Computed values

1. Ta8Si3C (P422): LDA (remark: doubtful: it includes the strain energy of another functional's geometry) ΔE_f -0.40 eV atom⁻¹
2. GaInI6 (No. 5): HSE06+D3(BJ) ΔE_f -0.88 eV atom⁻¹
3. CdPb2S3 (No. 71): SevenNet-l3i5 (machine-learned potential) ΔE_f -0.53 eV atom⁻¹
4. SnSi5C6 (No. 21): PBEsol ΔE_f -0.05 eV atom⁻¹
5. Na3KSe2 (No. 115): r2SCAN ΔE_f -1.24 eV atom⁻¹
6. Ni4FeGe3 (No. 123): PBEsol ΔE_f -0.11 eV atom⁻¹
7. TaW3Si2C6 (No. 156): LDA ΔE_f 0.31 eV atom⁻¹
8. Al9NbTaTi (No. 42): LDA ΔE_f -0.41 eV atom⁻¹